Computed values

ZrV5W2 (#139) by DFT-r2SCAN => resistivity from phonons at 300 K (in the basal plane) 30.08 μΩ cm, resistivity from phonons at 300 K (along c) 30.16 μΩ cm, electron-phonon coupling constant λ 1.456, electrons' mean free path at 300 K 1.849 nm